DFT results

compound; space group; method; valence-band separation Ev1 − Ev2 [eV]
Cs₂CaGeBr₆; Fm3̄m; r2SCAN+rVV10; 0.71
Cs₄InSbBr₁₂; P4/mmm; r2SCAN+rVV10; 0.10
K₃NaTe₂; Ibam; r2SCAN+rVV10; 0.00
rhodium trifluoride; Cmc2₁; r2SCAN; 0.00
AuSeBr; Pnma; r2SCAN+rVV10; 0.30
Rb₂Tl₃InBr₆; C2/m; r2SCAN+rVV10; 0.91
Cs₂Pt(IO₃)₆; R3̄; r2SCAN; 0.01
PmTeCl; P4/nmm; r2SCAN+rVV10; 0.00
TlNd(SeO4)2; C2/m; r2SCAN; 0.33
KNO; C2/m; r2SCAN; 0.28
Ba₄OF₆; P4₂/nmc; r2SCAN; 0.00
C16H16N2O4S; P21; r2SCAN+rVV10; 0.00